Simulation summary

optB88-vdW//r²SCAN+rVV10 predicts that the reaction [C2F3O2]* + Hf(NMe2)4 → NMe2* + [C2F3O2]Hf(NMe2)3* (Hf(NMe2)4 = tetrakis(dimethylamido)hafnium) at a full inhibitor layer of CF3COOH (bound by CF3COOH → C2O2F3* + ½ H2; 6.3 per nm²) on clean (0001) facet of Ru (1.57 nm² surface unit cell) (remark: not checked against measurements; from a constrained structure, not a true saddle; its electronic state is in doubt; the adsorbed precursor is ionized, so this holds only at about one per cell) has an activation barrier from the adsorbed state of 6.44 eV.

HSE06 hybrid DFT predicts that (Na, B)-codoped w-ZnO with Na on 4.17% and B on 4.17% of cation sites (no applied stress, one SQS realization with cell contents Zn₄₄Na₂B₂O₄₈) (remark: this method missed its lab check) has a computed bandgap energy (counting any defect levels) of 2.5 eV.